First-principles data

glassy In$_2$O$_3$, O atom (bonded to 3 In; 3.31 Å from the defect) (the lower in shift of 2 such) at interstitial H (charge +1; as a hydroxyl; nearest metals In at 2.7 Å, In at 2.7 Å, In at 2.7 Å, In at 3.2 Å and In at 3.8 Å) by r2SCAN (remark: not checked against measurements; a learned potential made the glass; the structure isn't a minimum in HSE06; without the cell's charged background, about 0.2 eV higher per unit of positive charge; with the core hole its sign may differ) => initial-state O 1s core-level shift (CLS) from the mean O binding energy in the defect-free film -0.32 eV, initial-state O 1s core-level binding energy shift relative to the same atom in the defect-free structure -0.02 eV
amorphous In-Ga-Zn-O (In:Ga:Zn = 1:4:1), O atom (bonded to 1 In and 2 Ga; 3.06 Å from the defect) at interstitial H (charge -1; as a hydroxyl; nearest metals Ga at 2.3 Å, Ga at 2.4 Å, Ga at 2.6 Å, Ga at 2.7 Å and Ga at 2.8 Å) by r2SCAN (remark: not checked against measurements; a learned potential made the glass; metals trap two of the electrons, and in HSE06 such forms are almost never as stable as charge +1; includes a lasting rearrangement of the glass; without the cell's charged background, about 0.2 eV higher per unit of positive charge; with the core hole its sign may differ) => initial-state O 1s core-level shift (CLS) from the mean O binding energy in the defect-free film 0.21 eV, initial-state O 1s core-level binding energy shift relative to the same atom in the defect-free structure -0.26 eV
non-crystalline Ga-Zn oxide of metal composition Ga:Zn = 1:2, O atom (bonded to 4 Zn; 3.84 Å from the defect) at an O vacancy with one H 3.8 Å away (charge -1; as H on metal; the missing O was bonded to 2 Ga and 1 Zn; the metals nearest to the vacant site are Zn at 1.7 Å, Ga at 1.8 Å, Zn at 2.1 Å, Zn at 2.4 Å and Zn at 2.8 Å) by r2SCAN (remark: not checked against measurements; a learned potential made the glass; metals trap two of the electrons, and in HSE06 such forms are almost never as stable as charge +1; without the cell's charged background, about 0.2 eV higher per unit of positive charge; with the core hole its sign may differ) => initial-state O 1s core-level shift (CLS) from the mean O binding energy in the defect-free film 0.03 eV, initial-state O 1s core-level binding energy shift relative to the same atom in the defect-free structure -0.07 eV
amorphous In-Ga-Zn-O (In:Ga:Zn = 1:2:1), O atom (bonded to 1 In, 1 Ga and 1 Zn; 3.94 Å from the defect) at interstitial H (charge +1; as a hydroxyl; nearest metals Ga at 2.4 Å, Ga at 2.5 Å, Zn at 2.9 Å, In at 3.1 Å and Ga at 3.2 Å) by r2SCAN (remark: not checked against measurements; a learned potential made the glass; without the cell's charged background, about 0.2 eV higher per unit of positive charge; with the core hole its sign may differ) => initial-state O 1s core-level shift (CLS) from the mean O binding energy in the defect-free film -0.38 eV, initial-state O 1s core-level binding energy shift relative to the same atom in the defect-free structure 0.02 eV
amorphous In-Ga-Zn-O (In:Ga:Zn = 2:1:3), O atom (bonded to 1 In, 1 Ga and 2 Zn; 3.09 Å from the defect) at interstitial H (charge -1; as a hydroxyl; nearest metals Zn at 2.5 Å, Zn at 2.6 Å, In at 2.8 Å, Ga at 3.0 Å and In at 3.2 Å) by r2SCAN (remark: not checked against measurements; a learned potential made the glass; it may ionize in a larger cell; metals trap two of the electrons, and in HSE06 such forms are almost never as stable as charge +1; includes a lasting rearrangement of the glass; without the cell's charged background, about 0.2 eV higher per unit of positive charge; with the core hole its sign may differ) => initial-state O 1s core-level shift (CLS) from the mean O binding energy in the defect-free film 0.15 eV, initial-state O 1s core-level binding energy shift relative to the same atom in the defect-free structure 0.34 eV
amorphous In-Ga-Zn oxide (In:Ga:Zn = 1:1:2), O atom (bonded to 2 Ga and 1 Zn; 3.30 Å from the defect) at interstitial H (charge -1; as a hydroxyl; nearest metals Ga at 2.3 Å, Zn at 2.5 Å, Ga at 2.5 Å, Ga at 2.8 Å and Zn at 3.0 Å) by r2SCAN (remark: not checked against measurements; a learned potential made the glass; metals trap two of the electrons, and in HSE06 such forms are almost never as stable as charge +1; includes a lasting rearrangement of the glass; without the cell's charged background, about 0.2 eV higher per unit of positive charge; with the core hole its sign may differ) => initial-state O 1s core-level shift (CLS) from the mean O binding energy in the defect-free film 0.21 eV, initial-state O 1s core-level binding energy shift relative to the same atom in the defect-free structure -0.21 eV
amorphous In-Ga-Zn-O (In:Ga:Zn = 3:1:1), O atom (bonded to 1 In, 1 Ga and 1 Zn; 3.75 Å from the defect) at an O vacancy (charge +2; the missing O was bonded to 3 In and 1 Zn; nearest metals Zn at 2.1 Å, In at 2.3 Å, In at 2.4 Å, In at 2.6 Å and Ga at 3.8 Å) by r2SCAN (remark: not checked against measurements; a learned potential made the glass; without the cell's charged background, about 0.2 eV higher per unit of positive charge; with the core hole its sign may differ) => initial-state O 1s core-level shift (CLS) from the mean O binding energy in the defect-free film 0.04 eV, initial-state O 1s core-level binding energy shift relative to the same atom in the defect-free structure 0.16 eV
amorphous In-Ga-Zn-O (In:Ga:Zn = 1:3:6), O atom (bonded to 4 Zn; 3.44 Å from the defect) at an O vacancy (charge 0; the missing O was bonded to 1 Ga and 3 Zn; nearest metals Zn at 1.4 Å, Ga at 1.6 Å, Zn at 2.4 Å, Zn at 2.6 Å and Zn at 3.3 Å) by r2SCAN (remark: not checked against measurements; a learned potential made the glass; includes a lasting rearrangement of the glass; with the core hole its sign may differ) => initial-state O 1s core-level shift (CLS) from the mean O binding energy in the defect-free film 0.02 eV, initial-state O 1s core-level binding energy shift relative to the same atom in the defect-free structure -0.10 eV
non-crystalline In-Zn oxide of metal composition In:Zn = 1:2, O atom (bonded to 1 In and 3 Zn; 3.04 Å from the defect) at an O vacancy (charge +2; the missing O was bonded to 1 In and 3 Zn; nearest metals Zn at 2.5 Å, In at 2.8 Å, Zn at 2.9 Å, Zn at 3.0 Å and Zn at 3.1 Å) by r2SCAN (remark: not checked against measurements; a learned potential made the glass; without the cell's charged background, about 0.2 eV higher per unit of positive charge; with the core hole its sign may differ) => initial-state O 1s core-level shift (CLS) from the mean O binding energy in the defect-free film 0.30 eV, initial-state O 1s core-level binding energy shift relative to the same atom in the defect-free structure 0.29 eV
non-crystalline In-Ga oxide of metal composition In:Ga = 1:5, O atom (bonded to 3 Ga; to 2 Ga without the defect; 4.00 Å from the defect) at an O vacancy (charge +2; the missing O was bonded to 3 Ga; nearest metals Ga at 1.4 Å, Ga at 2.2 Å, Ga at 2.4 Å, Ga at 3.4 Å and Ga at 3.5 Å) by r2SCAN (remark: not checked against measurements; a learned potential made the glass; the structure isn't a minimum in HSE06; includes a lasting rearrangement of the glass; without the cell's charged background, about 0.2 eV higher per unit of positive charge; with the core hole its sign may differ) => initial-state O 1s core-level shift (CLS) from the mean O binding energy in the defect-free film -0.11 eV, initial-state O 1s core-level binding energy shift relative to the same atom in the defect-free structure 0.37 eV
amorphous In-Ga-Zn-O (In:Ga:Zn = 1:3:2), O atom (bonded to 1 In and 2 Ga; 3.00 Å from the defect) at an O vacancy (charge 0; the missing O was bonded to 2 Ga and 1 Zn; nearest metals Ga at 1.5 Å, Ga at 1.6 Å, Zn at 1.9 Å, Ga at 3.5 Å and Zn at 3.5 Å) by r2SCAN (remark: not checked against measurements; a learned potential made the glass; with the core hole its sign may differ) => initial-state O 1s core-level shift (CLS) from the mean O binding energy in the defect-free film 0.36 eV, initial-state O 1s core-level binding energy shift relative to the same atom in the defect-free structure -0.16 eV
non-crystalline In-Ga oxide of metal composition In:Ga = 3:1, O atom (bonded to 2 In and 2 Ga; 2.28 Å from the defect) at an O vacancy (charge +2; the missing O was bonded to 3 In and 1 Ga; nearest metals In at 2.2 Å, Ga at 2.2 Å, In at 2.3 Å, In at 2.5 Å and In at 3.3 Å) by r2SCAN (remark: not checked against measurements; a learned potential made the glass; the structure isn't a minimum in HSE06; without the cell's charged background, about 0.2 eV higher per unit of positive charge; with the core hole its sign may differ) => initial-state O 1s core-level shift (CLS) from the mean O binding energy in the defect-free film 0.75 eV, initial-state O 1s core-level binding energy shift relative to the same atom in the defect-free structure 0.84 eV